Simulation summary

tetragonal LiNi₂P₂ (I4/mmm) by DFT (r2SCAN) → equilibrium crystal shape (ECS) elongation 1, flatness of the minimum-surface-energy crystal shape 1.09, dominant facet family's share of the equilibrium crystal shape (ECS) area 53 %, area-averaged γ of the equilibrium crystal shape (ECS) 0.97 J m-2, E_form (5 nm NP) -0.549 eV per atom, Wadell sphericity of the Wulff polyhedron 0.93